DFT results

ordered Cs0.75Rb0.25Sr0.5Ca0.5As (Fmm2); r2SCAN+D3(BJ) (remark: doubtful: it includes the strain energy of another functional's geometry); Rb2SrCaAs2–Cs2SrCaAs2 mixing energy (P-4m2 endmembers as reference) 1.845 meV atom⁻¹
ordered Cs0.5Rb0.5Sr0.5Ca0.5As (Pmm2); rev-vdW-DF2; Rb2SrCaAs2–Cs2SrCaAs2 mixing energy (P-4m2 endmembers as reference) 3.308 meV atom⁻¹